DFT results

MgRh₆P₄ (P6̄m2) / LDA / TDDFT absorption depth at 30.4 nm 16.7 nm / TDDFT absorption depth at 58.4 nm 7.3 nm / reflectance at a wavelength of 30.4 nm from time-dependent density functional theory 1.09 % / reflectance at a wavelength of 58.4 nm from time-dependent density functional theory 21.3 %
lithium aluminum disulfide (R3̄m) / LDA / TDDFT absorption depth at 30.4 nm 394.8 nm / TDDFT absorption depth at 58.4 nm 18.6 nm / reflectance at a wavelength of 30.4 nm from time-dependent density functional theory 0.25 % / reflectance at a wavelength of 58.4 nm from time-dependent density functional theory 12.5 % / α⁻¹(30.4 nm)/α⁻¹(58.4 nm) 21.2
Os₂Pt (R3̄m) / r²SCAN / TDDFT absorption depth at 30.4 nm 14.3 nm / TDDFT absorption depth at 58.4 nm 3.4 nm / reflectance at a wavelength of 30.4 nm from time-dependent density functional theory 2.08 % / reflectance at a wavelength of 58.4 nm from time-dependent density functional theory 37.3 %
potassium bisulfide (R3m) / LDA / TDDFT absorption depth at 30.4 nm 71.9 nm / TDDFT absorption depth at 58.4 nm 15.2 nm / reflectance at a wavelength of 30.4 nm from time-dependent density functional theory 0.41 % / reflectance at a wavelength of 58.4 nm from time-dependent density functional theory 3.0 % / α⁻¹(30.4 nm)/α⁻¹(58.4 nm) 4.7
layered hexagonal MgMoN₂ / LDA / TDDFT absorption depth at 30.4 nm 11.0 nm / TDDFT absorption depth at 58.4 nm 7.5 nm / reflectance at a wavelength of 30.4 nm from time-dependent density functional theory 1.24 % / reflectance at a wavelength of 58.4 nm from time-dependent density functional theory 16.8 %
Li₄Ba₂AlP (Pmm2) / LDA / TDDFT absorption depth at 30.4 nm 117.4 nm / TDDFT absorption depth at 58.4 nm 18.6 nm / reflectance at a wavelength of 30.4 nm from time-dependent density functional theory 0.16 % / reflectance at a wavelength of 58.4 nm from time-dependent density functional theory 1.9 % / α⁻¹(30.4 nm)/α⁻¹(58.4 nm) 6.3
MnPt₅As (P4/mmm) / LDA / TDDFT absorption depth at 30.4 nm 12.2 nm / TDDFT absorption depth at 58.4 nm 5.3 nm / reflectance at a wavelength of 30.4 nm from time-dependent density functional theory 1.71 % / reflectance at a wavelength of 58.4 nm from time-dependent density functional theory 20.9 %
BeHCl (P2₁2₁2₁) / LDA / TDDFT absorption depth at 30.4 nm 254.9 nm / TDDFT absorption depth at 58.4 nm 13.5 nm / reflectance at a wavelength of 30.4 nm from time-dependent density functional theory 0.32 % / reflectance at a wavelength of 58.4 nm from time-dependent density functional theory 8.7 % / α⁻¹(30.4 nm)/α⁻¹(58.4 nm) 18.9
NaICl₆ (R3̄) / LDA / TDDFT absorption depth at 30.4 nm 161.4 nm / TDDFT absorption depth at 58.4 nm 12.6 nm / reflectance at a wavelength of 30.4 nm from time-dependent density functional theory 0.23 % / reflectance at a wavelength of 58.4 nm from time-dependent density functional theory 7.2 % / α⁻¹(30.4 nm)/α⁻¹(58.4 nm) 12.9
Gd₂H₄S (R3̄m) / r²SCAN / TDDFT absorption depth at 30.4 nm 19.4 nm / TDDFT absorption depth at 58.4 nm 20.5 nm / reflectance at a wavelength of 30.4 nm from time-dependent density functional theory 1.16 % / reflectance at a wavelength of 58.4 nm from time-dependent density functional theory 3.6 % / α⁻¹(30.4 nm)/α⁻¹(58.4 nm) 0.90
antifluorite diberyllium boride / LDA / TDDFT absorption depth at 30.4 nm 153.4 nm / TDDFT absorption depth at 58.4 nm 13.6 nm / reflectance at a wavelength of 30.4 nm from time-dependent density functional theory 0.53 % / reflectance at a wavelength of 58.4 nm from time-dependent density functional theory 15.2 %
ZrRu₃B (Pm3̄m) / r²SCAN / TDDFT absorption depth at 30.4 nm 15.8 nm / TDDFT absorption depth at 58.4 nm 6.2 nm / reflectance at a wavelength of 30.4 nm from time-dependent density functional theory 1.74 % / reflectance at a wavelength of 58.4 nm from time-dependent density functional theory 26.5 %